V8Mo3Nb (P-4m2) was studied in PET-OMat-S (machine-learned potential), where its transverse speed of sound in a polycrystal equals 3.061 km/s and its elastic Debye temperature equals 418.9 K.

Al4GaAs4Sb (I-4m2) was studied in PBEsol, where its transverse speed of sound in a polycrystal equals 2.994 km/s and its elastic Debye temperature equals 343.3 K.

ZnFeCo2 (P4/mmm) was studied in HSE06 (remark: doubtful: it relaxed to a cell whose proportions differ from the given one's by over 8%), where its transverse speed of sound in a polycrystal equals 2.673 km/s and its elastic Debye temperature equals 383.9 K.

Within HSE06, Ag2K3CsAs2 (Pm) is found to have a transverse speed of sound in a polycrystal of 1.490 km/s and an elastic Debye temperature of 155.5 K.

Ga2In2N3As (Pmm2) was studied in HSE06, where its transverse speed of sound in a polycrystal equals 2.900 km/s and its elastic Debye temperature equals 384.8 K.

Within PBEsol, Al2Sc3N5 (C2/m) is found to have a transverse speed of sound in a polycrystal of 6.169 km/s and an elastic Debye temperature of 938.9 K.

SnCdAg2S3Se (Cm) was studied in HISS, where its transverse speed of sound in a polycrystal equals 1.811 km/s and its elastic Debye temperature equals 206.9 K.

VAg2CuTe4 (P-42m) was studied in LDA, where its transverse speed of sound in a polycrystal equals 1.445 km/s and its elastic Debye temperature equals 160.3 K.

Be3CdS3Se (Pmm2) was studied in PBEsol+D3(BJ)-ATM, where its transverse speed of sound in a polycrystal equals 3.321 km/s and its elastic Debye temperature equals 431.4 K.

Within PBEsol, In3Co2Ta3 (P-62m) is found to have a transverse speed of sound in a polycrystal of 2.466 km/s and an elastic Debye temperature of 321.1 K.

Within PET-OMat-S (machine-learned potential), BeZnSi2Sb2P2 (C2) is found to have a transverse speed of sound in a polycrystal of 3.152 km/s and an elastic Debye temperature of 371.4 K.

AlTlCu2Se3S (P1) was studied in PBEsol, where its transverse speed of sound in a polycrystal equals 2.029 km/s and its elastic Debye temperature equals 241.0 K.